Computed values

ordered Mg₀.₂₅Zn₀.₇₅O (space group P3m1, No. 156) by GGA-PBEsol -> hole effective mass (harmonic mean over directions) 0.622 m_0